r²SCAN+rVV10 gives a PbSe (111)/TeO2 (110) stack a work of separation of 0.746 J/m², a shortest distance across of 2.30 Å and an interface dipole of 0.286 eV.

r²SCAN+rVV10 gives an Au (111)/Ti3AlC (100) stack, fit 3 a work of separation of 3.13 J/m², a shortest distance across of 2.52 Å and a contact potential of 1.48 eV.

r²SCAN+rVV10 predicts that a Zr2Se (010)/Cu (100) stack, fit 3 has a work of separation of 2.63 J/m², a shortest distance across of 2.44 Å and a contact potential of -0.960 eV.

r²SCAN+rVV10 gives a Sn (110)/Zr3AlN (010) stack, fit 4 a work of separation of 3.07 J/m², a shortest distance across of 2.90 Å and a contact potential of 0.517 eV.